ordered Ga0.75Al0.25P [P-43m, cubic], As_P center, ordered phase of the alloy by DFT-r2SCAN -> Bader charge of the As atom (defect charge 0) -1.12 e
ZnTe [F-43m], interstitial As by r2SCAN+rVV10 -> Bader charge of the As atom (defect charge +1) -0.15 e, Bader charge of the As atom (defect charge -1) -0.59 e